optB88-vdW//rev-vdW-DF2 run on CH4_ad → CH3_ad + H_ad on δ-Ni2Si (100) (Ni-terminated, axes b < a < c) (remark: the same calculation in rev-vdW-DF2 missed its lab check) finished: activation barrier relative to the adsorbed reactant = 0.91 eV, E_TS relative to the gas-phase reactant = 0.65 eV
rev-vdW-DF2 run on the reaction CHNH* → HCN* + H* on Si-terminated tetragonal WSi2(112) (remark: this method missed its lab check) finished: activation barrier relative to the adsorbed reactant = 1.04 eV
optB88-vdW//rev-vdW-DF2 run on elementary step RuO4* → RuO3* + O* on O-covered Ru(0001) with 9.8 preadsorbed O atoms per nm², A = 1.02 nm² (remark: the same calculation in rev-vdW-DF2 missed its lab check on clean surfaces' barriers; the saddle has no imaginary mode on a rigid slab; the layer rearranges into a higher form than its reference, and a lower one may exist) finished: activation barrier relative to the adsorbed reactant = 0.19 eV, reverse reaction barrier with respect to separately adsorbed products = 1.14 eV, E_TS relative to the gas-phase reactant = -2.14 eV
optB88-vdW//rev-vdW-DF2 run on N(CH3)3 transfer from adsorbed AlH2(N(CH3)3) to the Al-terminated RuAl(100) surface (leaving adsorbed AlH2) (remark: the same calculation in rev-vdW-DF2 missed its lab check; the barrier may be too low, as DFT didn't follow the whole path) finished: activation barrier relative to the adsorbed reactant = 0.67 eV
optB88-vdW//rev-vdW-DF2 run on elementary step MoOCl4* → MoCl4* + O* on O-covered Mo(110) with 10.7 preadsorbed O atoms per nm², A = 1.12 nm² (remark: the same calculation in rev-vdW-DF2 missed its lab check on clean surfaces' barriers; the layer rearranges into a higher form than its reference, and a lower one may exist; a pose with a barely broken bond is lower; an adsorbed state may be short-lived; it may split as it lands; the layer has a lower arrangement that the search missed; the barrier may be far too high, as the path may not begin at the reactant's lowest pose) finished: activation barrier relative to the adsorbed reactant = 0.93 eV
optB88-vdW//rev-vdW-DF2 run on the reaction hfac* → CHC(CF3)O* + CF3CO* on Ir(111), hfac: hexafluoroacetylacetonate (remark: the same calculation in rev-vdW-DF2 missed its lab check) finished: activation barrier relative to the adsorbed reactant = 0.38 eV
RPBE//rev-vdW-DF2 run on H loss from cyclic CH(SiH)CHCHCHCH* to cyclic CH(Si)CHCHCHCH* and adsorbed H on Si-terminated NiSi2(111) finished: activation barrier relative to the adsorbed reactant = 0.72 eV
RPBE//rev-vdW-DF2 run on reaction Ti(N(CH3)2)4* → Ti(CH3NCH2)(N(CH3)2)3* + H* on Si-terminated C54-TiSi2(111) precovered with 8.8 Si per nm², A = 1.82 nm² (remark: the barrier may be far too high, as the path may not begin at the reactant's lowest pose; the search may have missed a lower arrangement of the layer; the reactant is unbound in this method, so this means little) finished: activation barrier relative to the adsorbed reactant = 1.04 eV